Calculated properties

Cd3Ni (Pm-3m, No. 221)
functional: PET-OMat-S (machine-learned potential)
Hill-averaged shear modulus G_H: 15.38 GPa
E_VRH: 43.68 GPa
c11: 95.45 GPa
c12: 89.15 GPa
c44: 37.50 GPa
Poisson's ratio (Voigt–Reuss–Hill average): 0.420